First-principles data

MgVAsO6 (Cm)
functional: PBE0
calculated smallest direct gap: 4.652 eV